Nd8Cr7RhO24(02-3) surface (P-1) by r2SCAN+U → surface energy 1.61 J/m2
Pt3GaB (R32), (0001) surface by the study of adsorption in the RPA (on RPBE's orbitals and structures) → energy of CO on one atom less that at its best other site, in the RPA -0.13 eV
VCrGeC(01-11) surface (P-3m1), no spin by DFT (r2SCAN) → surface energy 1.83 J/m2
Mg2VO3 (C2/m) by hybrid DFT (HSE06) → computed least direct gap 3.42 eV, density 4.31 g/cm³, energy above competing phases -5 meV/atom
LiNbO3-type zinc metastannate (R3c) by DFT (r2SCAN) → density 6.84 g/cm³, energy above competing phases 32 meV/atom, cohesive energy 4.36 eV/atom
Sr(SH)Br (P63mc) by r2SCAN+rVV10 → magnetic moment 0.00 μB/atom
Nd2Be2GeO7 (P-421m) by DFT (r2SCAN) → density 5.78 g/cm³, energy above competing phases -35 meV/atom
MgTi4N5 (R-3m) by DFT (r2SCAN) → shear modulus 190 GPa, Young's modulus 458 GPa
ordered Hf0.5Zr0.5C (P4/mmm) by RPA on RPBE's orbitals, for r2SCAN+rVV10's lowest face → surface energy by the RPA 2.04 J/m²
ScCr6Ge6 (Amm2) by DFT (r2SCAN) → elongation of the equilibrium shape 1.05, flatness of the equilibrium shape 1.058, share of the equilibrium shape on its main form of face 24 %, mean surface energy of the equilibrium shape 1.35 J/m², formation energy of a 5 nm particle -0.005 eV per atom, sphericity of the equilibrium shape 0.95
Er2CO (R-3m) by hybrid DFT (HSE06) (remark: 4f levels left out) → computed band gap 0.28 eV
DyClF2(010) surface (Cmcm) by r2SCAN+rVV10 (remark: 4f levels left out) → semilocal electron affinity 2.64 eV, semilocal ionisation energy 8.31 eV
SrGaSn (P63/mmc) by DFT (r2SCAN) → shear modulus 30 GPa, Young's modulus 73 GPa
YCu5Sn (Pnma) by DFT-PBEsol → bulk modulus 123 GPa
yttrium platinum antimonide (YPtSb) (F-43m) by r2SCAN+rVV10 → density 9.55 g/cm³, energy above competing phases -163 meV/atom, cohesive energy 5.76 eV/atom
TiNb3Sn2C2 (P3m1), (10-10) surface by DFT (r2SCAN) → surface energy 1.67 J/m2
ErIrSi(101) surface (Pnma) by DFT (r2SCAN) → work function 3.03 eV
InGaTeSe (P-6m2) by DFT (r2SCAN) → shear modulus 12 GPa, Young's modulus 29 GPa
RbTl2In2 (I4/mmm) by r2SCAN+rVV10 → bulk modulus 27 GPa
rock-salt praseodymium bismuthide by DFT (r2SCAN) (remark: 4f moments left out) → magnetic moment 0.00 μB/atom
Bi24NbSb7S48(101) surface (P1) by r2SCAN+rVV10 (remark: may be polar) → surface energy 0.34 J/m2
Gd6Zn23 (Fm-3m) by r2SCAN+rVV10 → elongation of the equilibrium shape 1, flatness of the equilibrium shape 1, mean surface energy of the equilibrium shape 1.467 J/m², formation energy of a 5 nm particle -0.144 eV per atom, sphericity of the equilibrium shape 0.98
Ba3Sn2O7 (I4/mmm) by r2SCAN+rVV10 → volume 15.3 Å³/atom
SrCoGe3(100) surface (I4mm) by RPBE → adsorption energy of CO by RPBE -1.72 eV